Ni<sub>6</sub>InSb (P-6m2), neutral antisite Sb on the Ni sublattice (SbNi) (site 1 of 2), 24-atom supercell by DFT-LDA => density of states N(E) averaged over approximately E<sub>F</sub> ± 0.4 eV 0.743 states/eV per atom
LiAgCu4Ga2S8 (Amm2) by optPBE-vdW (remark: doubtful: it includes the strain energy of another functional's geometry) => mixing enthalpy with respect to I-42m AgCu<sub>2</sub>GaS<sub>4</sub> and I-42m LiCu<sub>2</sub>GaS<sub>4</sub> -3.484 meV/atom
CaCu4P2 (R-3m) by BEEF-vdW => density of states N(E) averaged over approximately E<sub>F</sub> ± 0.4 eV 0.186 states/eV per atom
Sr<sub>2</sub>NiH<sub>5</sub> (I4mm), neutral Sr-site vacancy (VSr), 32-atom supercell, referenced to the pure elements by hybrid DFT (HSE06) (remark: doubtful: it includes the strain energy of another functional's geometry) => defect formation enthalpy ΔH<sub>f</sub> 1.27 eV
AgOF (C2/m) by DFT (PBEsol) => formation energy from the elements -0.53 eV per atom
Sn<sub>2</sub>Ge<sub>2</sub>STe<sub>3</sub> (Pm), neutral Te-site vacancy (VTe) (next to 1 Ge and 2 Sn), 32-atom supercell, referenced to the pure elements by hybrid DFT (HSE06) (remark: doubtful: it includes the strain energy of another functional's geometry) => defect formation enthalpy ΔH<sub>f</sub> 1.74 eV
MgYAu4Zn2 (R-3m), (11-20) surface, 11.2 Å film by DFT (PBEsol) => surface energy γ 1.13 J m-2
AuInSb (F-43m) by DFT (PBEsol) => formation energy from the elements -0.08 eV per atom
Cs<sub>2</sub>SbOF<sub>5</sub> (I4mm), neutral Cs-site vacancy (VCs), 36-atom supercell, referenced to the pure elements by DFT (r2SCAN) => defect formation enthalpy ΔH<sub>f</sub> 5.70 eV
Nb2W, (001) film, about 10 Å thick, with Si for the outermost Nb by optPBE-vdW => density of states N(E) averaged over approximately E<sub>F</sub> ± 0.2 eV 0.667 states/eV per atom
LaIrAs<sub>2</sub>, slab cut parallel to the (11-20) plane, ≈10-Å-thick layer, indices in the ordered crystal's lattice basis by hybrid DFT (HSE06) => work function φ 3.81 eV
AsP (R-3m), sheet, 3 layers by r2SCAN+D3(BJ) (remark: doubtful) => work function φ 3.91 eV
In<sub>3</sub>Ga<sub>3</sub>STe<sub>5</sub> (Cm), freestanding sheet, 2 layers thick by r2SCAN+D3(BJ) => calculated smallest direct gap 1.291 eV
ZrPdGe (Pnma) by DFT (r2SCAN) => formation energy from the elements -0.96 eV per atom
SrTl<sub>2</sub>O<sub>2</sub> (R-3m) by r2SCAN+D4 => formation energy from the elements -1.65 eV per atom
ScCu<sub>9</sub>Al<sub>2</sub> (C2/m), neutral antisite Cu on the Al sublattice (CuAl), 36-atom supercell, referenced to the pure elements by r2SCAN+D3(BJ)-ATM (remark: doubtful: it includes the strain energy of another functional's geometry) => defect formation enthalpy ΔH<sub>f</sub> 0.89 eV
BaCu<sub>2</sub>Sb<sub>2</sub> (P4/nmm), neutral Sb-site vacancy (VSb) (4-fold site), 30-atom supercell by DFT (PBEsol) => density of states N(E) averaged over approximately E<sub>F</sub> ± 0.4 eV 0.317 states/eV per atom
Ti<sub>5</sub>Al<sub>2</sub>C<sub>3</sub> MAX phase, substitutional Ga on the Al site (GaAl), 1-in-8 replacement by hybrid DFT (HSE06) => density of states N(E) averaged over approximately E<sub>F</sub> ± 0.4 eV 0.252 states/eV per atom
YAgS<sub>2</sub> (C2), (100)-oriented surface, 13.3 Å slab by hybrid DFT (HSE06) => surface energy γ 0.51 J m-2
Ti<sub>4</sub>ZnInN<sub>2</sub> (P-6m2), substitutional S on the N site (SN), 1-in-8 replacement by DFT-LDA (remark: doubtful: it includes the strain energy of another functional's geometry) => substitutional energy 2.75 eV
MoCo<sub>5</sub> (P-62m), (10-10)-oriented surface, 15.1 Å slab by vdW-DF2 => calculated VBM–CBM gap 0.00 eV
ordered Cd<sub>0.125</sub>Zn<sub>0.875</sub>O (Pmm2), neutral O-site vacancy (VO) (site 2 of 5), 32-atom supercell, referenced to the pure elements by DFT (PBEsol) => defect formation enthalpy ΔH<sub>f</sub> 3.83 eV
LaNiGe3 (I4mm) by HISS => calculated VBM–CBM gap 0.00 eV
Ag<sub>5</sub>Cu<sub>4</sub> (P31m) by optB88-vdW => density of states N(E) averaged over approximately E<sub>F</sub> ± 0.4 eV 0.252 states/eV per atom